compound, space group, theory, result
Be2Si5N8, Pmn21, r²SCAN, mean atomic volume 9.2 Å3/atom
Sc4NbV3Ir8Sb8, P-4, "r²SCAN with the gap of HSE06, with independent particles", Im(ñ) of the film at 365 nm 2.38; optical constant n of the film at a wavelength of 365 nm 3.95